Q: What does HSEsol give for the Li_Mg–Al_Mg complex in magnesium monoxide (lowest-energy configuration for each charge state) (remark: the supercell may bias an open shell's anisotropy; not checked against measurements)?
A: The slope of the formation energy with tensile biaxial strain in the (001) plane (charge +1, Fermi level at the valence band top, minimum over orientations) is 48 meV/%, the slope of the formation energy with tensile biaxial strain in the (001) plane (charge +1, Fermi level at the valence band top, maximum over orientations) is 66 meV/%, the slope of the formation energy with tensile strain under uniaxial stress along [110] (charge +1, Fermi level at the valence band top, minimum over orientations) is 14 meV/% and the slope of the formation energy with tensile strain under uniaxial stress along [110] (charge +1, Fermi level at the valence band top, maximum over orientations) is 34 meV/%.